We ran RPBE//rev-vdW-DF2 on the surface step CH3C(CH)C(CH2)CH3* + O* → CH3C(C)C(CH2)CH3* + OH* on the (10-15) face of ruthenium (remark: not checked against measurements) and found that its ΔEr (each adsorbed species calculated separately) is -0.38 eV. We ran scalar-relativistic LDA on the As + Mo system (two neutral atoms in free space) (zero of energy at infinitely separated atoms, lowest electronic state obtained) (remark: not checked against measurements) and found that its interatomic potential energy U(r) at r = 1.3 Å is 40.69 eV, its interatomic potential energy U(r) at r = 1.4 Å is 24.49 eV, its interatomic potential energy U(r) at r = 1.5 Å is 13.73 eV, its interatomic potential energy U(r) at r = 1.6 Å is 6.639 eV, its interatomic potential energy U(r) at r = 1.8 Å is -0.889 eV and its interatomic potential energy U(r) at r = 2 Å is -3.632 eV. We ran r2SCAN on r2SCAN+rVV10 geometries on one triplet O2 molecule in SiO2 (amorphous, low density) (remark: not checked against measurements; the glass is a bond-switching model; the search can miss sites where the gas takes an electron or reacts) and found that its insertion energy at the most favorable site (from the gas phase, negative when bound, median across 5 cells) is -0.10 eV. When the gas-phase dissociative ionization e⁻ + SiEt(NMe2)2 → Si(NMe2)2 + C2H5⁺ + 2 e⁻ is calculated with PBE0-D3(BJ)//ωB97X-D3(BJ) (remark: not checked against measurements), the thermochemical threshold at 0 K is 9.83 eV. When the gas-phase reaction Si(NEt2)4 + NH3 → Si(NH2)(NEt2)3 + HNEt2 is calculated with ωB97M-V//PBE0-D3(BJ) (remark: not checked against measurements), the enthalpy of reaction at 298 K is 6.4 kJ mol⁻¹, the Gibbs free energy of reaction at 298 K and 1 bar is -15 kJ mol⁻¹, the Gibbs free energy of reaction at 500 K and 1 bar is -29 kJ mol⁻¹ and the Gibbs free energy of reaction at 700 K and 1 bar is -42 kJ mol⁻¹. When the gas-phase reaction SiMe2F2 → SiMe2F + F is calculated with a collision-limit estimate on ωB97M(2)//PBE0-D3(BJ) (remark: not checked against measurements), the log10 of the upper-bound first-order rate constant (s⁻¹) in the high-pressure limit at 200 °C is -57.1, the log10 of the upper-bound first-order rate constant (s⁻¹) in the high-pressure limit at 300 °C is -44.1 and the log10 of the upper-bound first-order rate constant (s⁻¹) in the high-pressure limit at 400 °C is -34.9. We ran DD-r2SCAN on a rhodium interstitial defect (Rh_i) in alpha-Al2O3 (total magnetic moment 1 μB for q = 0 and 0 μB for q = -1) and found that its mass-weighted displacement ΔQ between charge states 0 and -1 is 9.76 amu^½ Å and its largest shift in atomic position between the relaxed 0 and -1 charge states is 0.78 Å. When a Si vacancy with added 2 H near the interface of SiO2 on the polar faces of 4H-SiC (3.2 Å into the 4H-SiC from its (0001) silicon-face interface with SiO2 (interface 1)) is calculated with HSE06 (remark: one site in one model; not checked against measurements), the binding energy (positive if bound) relative to 2 separate atoms of interstitial H 7.0 Å into the 4H-SiC (Fermi level at the CBM of 4H-SiC) is 5.66 eV. When a ruthenium interstitial defect (Ru_i) in Si (dopant-favourable growth limit, μ_Ru − μ_Ru(elemental) = -1.7 eV) is calculated with r2SCAN with HSE06 band edges (remark: a lower state may be missing; not checked against measurements), the defect formation energy at the valence band maximum (q = +2) is 3.08 eV, the defect formation energy at the valence band maximum (q = +1) is 2.98 eV, the defect formation energy at the valence band maximum (q = 0) is 3.25 eV, the defect formation energy at the valence band maximum (q = -1) is 4.28 eV, the defect formation energy at the valence band maximum (q = -2) is 5.74 eV and the formation energy ΔEf with the Fermi level at the center of the bandgap is 3.25 eV. We ran r2SCAN ΔSCF on r2SCAN+rVV10 geometries on a surface Zn atom (bonded to 3 O, and to Cl of the adsorbate; 1.3 Å below the adsorbate-free surface's top heavy atom; one of 2 alike) beside the adsorbed product of the step O-H* + HfCl4 → O-HfCl3* + HCl on hydroxylated wurtzite ZnO(0001) surface with 5.6 OH per nm² in bridge sites (coverage = 0.92/nm2) (remark: its lab check passed, but had no case like this; the slab has an unscreened polarization field; the slab's own field lowers the top's lines by roughly 0.2 eV against the substrate's; the product may have lower forms) and found that its ΔBE(Zn 2p3/2) vs. the substrate peak is 0.30 eV and its Zn 2p3/2 BE shift from the substrate line (initial-state part only) is 0.25 eV. When the oxygen–oxygen complex (O_i–O_i) in beta-Si3N4 (charge -2, on the N site with 3 Si at 1.73 to 1.74 Å, atom: O with 3 Si at 1.67 to 2.00 Å, part of the defect) is calculated with HSE06 ΔSCF on r2SCAN geometries (remark: such values missed their lab check), the O 1s core-level binding energy shift relative to substitutional O on the N site in charge state +1 is -4.48 eV. When a 5-layer stack of MoS2 in AbA BcB CaC BcB CbC stacking (sites lettered from the bottom, anions in capitals) is calculated with rev-vdW-DF2 with spin-orbit coupling (remark: not checked against measurements), the atom-averaged electrostatic potential of layer 2 minus that of layer 1 (counting from the bottom) is -52.8 mV, the atom-averaged electrostatic potential of layer 3 minus that of layer 2 (counting from the bottom) is -61.3 mV, the atom-averaged electrostatic potential of layer 4 minus that of layer 3 (counting from the bottom) is 59.7 mV and the atom-averaged electrostatic potential of layer 5 minus that of layer 4 (counting from the bottom) is -9.0 mV. We ran PBE0-D3(BJ)/SMD//B3LYP-D4 with 12 explicit outer waters on the aqueous half-reaction [Ir(OH)6]²⁻ + e⁻ ⇌ [Ir(OH)6]³⁻ (remark: the method's mean absolute error on like measurements is 0.19 V) and found that its standard potential E° vs. SHE is -0.33 V. We ran r2SCAN on an O atom (bonded to 1 Si at 1.63 Å and 2 Al at 1.78 to 2.00 Å; bonded to the added Si; 3.3 Å into the amorphous Al2O3 from the electrode's outer plane) at Si on Al's site (2.9 Å into the amorphous Al2O3 from the electrode's outer plane) in a stack of sandwich of non-crystalline Al2O3 between molybdenum (110) slabs enriched in oxygen by 6.2 atoms per nm² (remark: one small model of the interface; the stack has a lower, rebuilt form; includes a wider rearrangement of the stack) and found that its oxygen net charge from Bader partitioning of the ground-state density is -1.72 e and its increase in electron population on the core-hole atom from states within about 1 eV of the Fermi energy is 0.00. We ran r2SCAN+rVV10//rev-vdW-DF2 on cleavage of oxygen from surface-bound CH3O, with CH3 and O both staying adsorbed, on NiSi2(111) terminated by silicon (remark: the same calculation in rev-vdW-DF2 missed its lab check) and found that its activation energy from the adsorbed reactant is 2.51 eV. We ran harmonic transition-state theory on optB88-vdW//rev-vdW-DF2 on the reaction Rh(cod)(Cp)* → Rh(cyclo[CH2CH2CHCHCH2CHCHCH])(Cp)* + H* on Rh(111) precovered with 3.8 NH per nm² (1.57 nm² cell, cod: 1,5-cyclooctadiene) (remark: the same calculation in rev-vdW-DF2 missed its lab check on clean surfaces' barriers; may be too fast, as any rise to the separated fragments isn't counted) and found that its decadic logarithm of the forward rate coefficient in s⁻¹ at 200 °C is 6.7, its decadic logarithm of the forward rate coefficient in s⁻¹ at 300 °C is 7.9 and its decadic logarithm of the forward rate coefficient in s⁻¹ at 400 °C is 8.7. When cleavage of oxygen from surface-bound CO2, with CO and O both staying adsorbed, on Mo3Si(110) terminated by silicon is calculated with RPBE//rev-vdW-DF2 (remark: not checked against measurements), the ΔEr (each adsorbed species calculated separately) is -1.26 eV. We ran r2SCAN on a Ga atom (bonded to 6 O; 3.72 Å from the defect) at an O vacancy (charge 0; the missing O was bonded to 2 In and 1 Ga; nearest metals Ga at 1.6 Å, In at 1.9 Å, In at 2.4 Å, Ga at 3.0 Å and Ga at 3.4 Å) in amorphous In-Ga mixed oxide with a molar In-to-Ga ratio of 1:2 (remark: such values missed their lab check; a learned potential made the glass) and found that its C_Q(⁷¹Ga) is -22.5 MHz and its quadrupolar asymmetry parameter ηQ is 0.47. We ran r2SCAN+rVV10 on monoclinic (P21/c) HfO2 with Zr on 50% of the cation sites, with the dopants filling adjacent cation planes in turn, normal to the polar phase's a axis (stress-free, Hf16Zr16O64 cell) and found that its mean Bader charge on Zr atoms is 2.68 e, its mean Bader charge on Hf atoms is 2.72 e and its mean Bader charge on O atoms is -1.35 e. We ran r2SCAN+rVV10 on single Y atom on freestanding pristine monolayer 1H-MoSe2 (remark: this method missed its lab check) and found that its binding energy at the most stable site, relative to the free atom (positive = bound) is 2.16 eV, its saddle-point energy for passing through, measured from the free-atom limit is -0.35 eV, its energy at the most stable site relative to bulk Y is 2.18 eV and its E_f of the penetration transition state (μ_Y = bulk Y) is 3.98 eV. When the gas-phase dissociative ionization e⁻ + SiCl2(NEt2) → SiCl2⁺ + NEt2 + 2 e⁻ is calculated with r2SCAN-D4//ωB97X-D3(BJ) (remark: not checked against measurements), the thermochemical threshold at 0 K is 11.63 eV. When gaseous TiCl3I (name: trichloroiodotitanium) is calculated with PBE0-D3(BJ)//ωB97X-D3(BJ) (remark: not checked against measurements; probably a little low, as the bonds to iodine come out too short), the EA_v is 2.44 eV and the anion vertical detachment energy is 3.27 eV. We ran r2SCAN+rVV10//rev-vdW-DF2 on MeCpH adsorbed on Sc/Si-terminated ScSi(010) (axes c < a < b) (MeCpH: 1-methylcyclopentadiene) (remark: the same calculation in rev-vdW-DF2 missed its lab check) and found that its E_ads (negative if bound) is -1.57 eV and its ΔEf [CH4(g)/H2(g) reference] is 5.74 eV. We ran ωB97M-V/SMD//B3LYP-D4 on Cl2 + Si(OH)(SiH3)3 → SiCl(OH)(SiH3)2 + SiH3Cl (in water) (pure water as a continuum only, non-dissociated solutes at 1 mol/L) (remark: checked against only a few measurements) and found that its change in Gibbs energy on reaction at 25 °C is -377.8 kJ mol⁻¹ and its ΔE_elec of reaction is -379.5 kJ mol⁻¹.